Computed values

* InGaZnO₄ (amorphous), O atom (bonded to 1 In, 1 Ga and 1 Zn; 3.96 Å from the defect) at interstitial H (charge -1; as H on metal; nearest metals Zn at 1.7 Å, Zn at 1.8 Å, Ga at 3.0 Å, Ga at 3.0 Å and Zn at 3.2 Å): r²SCAN (remark: such values missed their lab check; a learned potential made the glass; usually not the lowest form at this charge) ¹⁷O C_Q 3.37 MHz, asymmetry parameter of the nuclear quadrupole interaction 0.37